First-principles data

Task: estimate the DFT-r2SCAN result for chalcopyrite CuBSe2 (under an applied pressure of 3 GPa).
Answer: calculated Eg (direct) 1.659 eV

Task: estimate the B3LYP result for CdSe (cadmium selenide) in No. 166.
Answer: calculated Eg (direct) 1.907 eV
In experiments on CdSe (α, P63mc), the band gap is 1.74 eV (298 K).

Task: estimate the BEEF-vdW result for SnSeO5 in No. 15.
Answer: calculated Eg (direct) 1.969 eV

Task: estimate the DFT-PBEsol result for BeMg2SeTe2 in No. 44 (biaxial ε∥ = -1.2%, (010) plane).
Answer: calculated Eg (direct) 1.453 eV

Q: What does DFT-PBEsol give for BaSrHfS4 in No. 65 (biaxial ε∥ = +0.5%, (001) plane)?
A: The calculated Eg (direct) is 0.584 eV.

Q: What does DFT-r2SCAN give for Mg2Hg3Te5 in I-4m2 (-0.8% biaxial strain in the (001) plane)?
A: The calculated Eg (direct) is 0.655 eV.

Q: What does GFN1-xTB (tight binding) give for PbTi3O7 in No. 11 (-3% [010] uniaxial strain)?
A: The calculated Eg (direct) is 1.571 eV.

Task: estimate the HSE06+D3 result for YbOCl (ytterbium oxychloride) in No. 166 (-2% [11-20] uniaxial strain) (remark: 4f levels left out).
Answer: calculated Eg (direct) 6.508 eV, hole eff. mass (directional harmonic avg.) 1.904 m0, ΔE vs. the undeformed cell 3.046 meV/atom and uniaxial normal stress (compression negative) -2.628 GPa